WC predicts that Ca2 Pb1 Se3 (space group P-3m1) has a mean electron effective mass of 0.22 electron masses.
mBJ gives La1 Li1 Se2 (space group P-3m1) a mean electron effective mass of 1.52 electron masses.
DFT-HSE06 gives Sn2Ge3SeTe4 (space group Imm2) (remark: doubtful: the gap is so narrow that the bands may be inverted) a mean electron effective mass of 0.17 electron masses.
HLE17 predicts that B2 Ba1 S6 Si1 (space group P1) has a mean electron effective mass of 0.81 electron masses.
r²SCAN+D3(BJ)-ATM gives HgZn2SSe2 (space group Cm) a mean electron effective mass of 0.10 electron masses.
DFT-r2SCAN predicts that Bi1 O4 Y1 (space group P2/c) has a mean electron effective mass of 0.39 electron masses.
r²SCAN+rVV10 predicts that O2 Sc2 Se1 (space group P-3m1) has a mean electron effective mass of 0.76 electron masses.
SG4 gives K3 Na1 O10 Te4 (space group Pm) a mean electron effective mass of 1.22 electron masses.
DFT-r2SCAN predicts that Be2 Cd1 O4 Zn1 (space group P3m1) has a mean electron effective mass of 0.40 electron masses.
SCAN+rVV10 gives sodium tetraiodoindate (space group I-4) a mean electron effective mass of 0.64 electron masses.
DFT-r2SCAN predicts that As4 K1 Rb3 Sr4 (space group I4mm) has a mean electron effective mass of 0.25 electron masses.
DFT-r2SCAN gives Al3 As4 Ga3 Sb2 (space group Cm) a mean electron effective mass of 0.08 electron masses.
DFT-PBEsol predicts that ScBS3 (space group C2/m) (remark: doubtful: two programs disagree under PBEsol) has a mean electron effective mass of 2.17 electron masses.
SCAN predicts that Cs4 Mg2 Si1 Sn1 (space group Amm2) has a mean electron effective mass of 0.23 electron masses.
r²SCAN+D3(BJ) gives Al3As2Sb (space group P3m1) a mean electron effective mass of 0.33 electron masses.
DFT-PBEsol gives LiIrS2 (space group P63/mmc) a mean electron effective mass of 0.41 electron masses.
rVV10 predicts that C2 F6 O6 S1 Se1 Zn1 (space group R3) has a mean electron effective mass of 1.12 electron masses.
DFT-PBEsol predicts that Li2AuInCl6 (space group R3) has a mean electron effective mass of 0.46 electron masses.
r²SCAN+D3(BJ) predicts that Ac2NSeI (space group C2/m) has a mean electron effective mass of 0.40 electron masses.
HISS predicts that Hg2 Pb3 S1 Se4 (space group R3m) has a mean electron effective mass of 0.16 electron masses.
vdW-DF2 gives Cu2TeI6 (space group R-3) a mean electron effective mass of 0.37 electron masses.
DFT-PBEsol gives Ca1 Sn1 Te2 (space group P4/mmm) (remark: doubtful: the gap is so narrow that the bands may be inverted) a mean electron effective mass of 0.08 electron masses.
DFT-PBEsol predicts that BeMg3SeTe2S (space group Cm) has a mean electron effective mass of 0.26 electron masses.
DFT-PBEsol predicts that Mg2 S1 Te3 Zn2 (space group Pmm2) has a mean electron effective mass of 0.15 electron masses.